DFT results

## hexagonal Ni2In (P63/mmc), at 4 GPa
GGA-PBE results
(V − V_0)/V_0: -2.790 %

## tetragonal Co2Cu (I4/mcm), at 12 GPa
GGA-PBE results
(V − V_0)/V_0: -6.176 %